Computed values

ordered LiTaSe0.5Te1.5 in P3m1, P = 4 GPa
functional: hybrid DFT (HSE06)
average electron effective mass: 0.39 m_0

orthorhombic BeSiN2, +1.5% (001) biaxial strain
functional: hybrid DFT (HSE06)
average electron effective mass: 0.46 m_0

GeO in Cmce
functional: DFT (LDA)
average electron effective mass: 0.38 m_0

ordered Ga0.875Al0.125Te0.25Se0.75 in P3m1, +2% uniaxial deformation along [1-100], cell otherwise fixed
functional: r2SCAN+D3(BJ)
remark: doubtful
average electron effective mass: 0.44 m_0

ordered Ge0.75Si0.25C in P-6m2, uniaxially strained by +1% along [11-20]
functional: rev-vdW-DF2
average electron effective mass: 0.36 m_0

SbNSe in P2_1/c, -1% (001) biaxial strain
functional: rev-vdW-DF2
average electron effective mass: 0.69 m_0

WSSe in P-6m2, +1% biaxial strain in the (0001) plane
functional: rev-vdW-DF2
average electron effective mass: 0.43 m_0

cinnabar (HgS), P = 1 GPa
functional: r2SCAN+D3(BJ)
average electron effective mass: 0.55 m_0
lab value: HgS (zinc blende, F-43m) at ambient pressure: electron mass = 0.05 m_e

Zn3Se2Te in I-4m2, +2% uniaxial strain along [100]
functional: DFT (r2SCAN)
average electron effective mass: 0.12 m_0

CsLuCdSe3 in Cmcm, on the lattice of CsLuCdTe3
functional: DFT (PBEsol)
average electron effective mass: 0.21 m_0

Pb3ZnSe2Te2 in Pmm2
functional: WC
remark: doubtful
average electron effective mass: 0.21 m_0

C6H14N4O4Se2 in P-1
functional: r2SCAN+D3(BJ)
remark: doubtful
average electron effective mass: 4.04 m_0

H4GeNI3 in R3
functional: OFR2
average electron effective mass: 0.61 m_0

CdZnPbSe4 in I-4
functional: DFT (r2SCAN)
average electron effective mass: 0.10 m_0

La2CI2 in P-3m1
functional: r2SCAN+D3(BJ)
average electron effective mass: 0.57 m_0

Ga4AlPN6 in R3
functional: DFT (r2SCAN)
average electron effective mass: 0.49 m_0

Ag4Y3SbO4S4 in I4mm, in the Ag4Bi3SbO4S4 lattice
functional: DFT (PBEsol)
average electron effective mass: 0.47 m_0

RbKNaSb in P-6m2
functional: DFT (r2SCAN)
average electron effective mass: 0.16 m_0

ordered Ga0.8Al0.2P in R3m
functional: DFT (PBEsol)
average electron effective mass: 0.38 m_0

pyrite-type GeN2 in Pa-3, -3% uniaxial strain along [111]
functional: DFT (PBEsol)
remark: doubtful
average electron effective mass: 0.48 m_0

ordered In0.75Ga0.25P in Amm2, +2.25% (001) biaxial strain, out-of-plane dimension fixed
functional: DFT (PBEsol)
average electron effective mass: 0.04 m_0

Ga2B2N3As in Imm2, in the Al2B2N3As lattice
functional: rev-vdW-DF2
average electron effective mass: 0.82 m_0

Li3GaN2 in Ia-3
functional: hybrid DFT (HSE06)
average electron effective mass: 0.34 m_0

GeSiO4 in P-421m, +1.6% biaxial strain in the (001) plane, other dimensions held
functional: DFT (PBEsol)
average electron effective mass: 0.32 m_0

C6H14N8NiO2 in P2_1/c, P = 4 GPa
functional: rev-vdW-DF2
average electron effective mass: 1.52 m_0

Rb2CsRhF6 in Fm-3m
functional: TASK
remark: doubtful
average electron effective mass: 2.12 m_0

Ba2TiSnO6 in P4/mmm, +5.4% shear strain between [001] and [110]
functional: hybrid DFT (HSE06)
average electron effective mass: 0.39 m_0

Li2Ti7Nb6O30 in P3
functional: DFT (PBEsol)
remark: doubtful
average electron effective mass: 1.98 m_0

ordered HfGe0.5Si0.5O4 in I-4, +0.5% (001) biaxial strain
functional: DFT (r2SCAN)
average electron effective mass: 1.41 m_0

Pb2GeSe4 in P21/m
functional: DFT (PBEsol)
average electron effective mass: 0.23 m_0

RbKS5 in Cm
functional: DFT (r2SCAN)
average electron effective mass: 0.96 m_0

Li2ThAs2 in P-3m1
functional: DFT (PBEsol)
average electron effective mass: 0.51 m_0